Simulation summary

| formula | symmetry | method | result |
|---|---|---|---|
| CaHgI2 | R-3m | DFT (LDA) | heat of formation -1.4 eV atom⁻¹ |
| SrPtCuZn | R3m | DFT (r2SCAN) | average DOS within approximately ±0.2 eV of the Fermi level 0.355 states/eV per atom; Fermi velocity averaged over the Fermi surface 6.601 10⁵ m/s |